Compound	Space group	Theory	Remark	Alloy formation enthalpy from the C2/m parent compounds Ag₃InP₂O₈ and Cu₃InP₂O₈ [meV per atom]
InAg₂CuP₂O₈	C2/m	MACE-MPA-0 (machine-learned potential)	doubtful: the cell and its end members may not have kept one structure	-25.45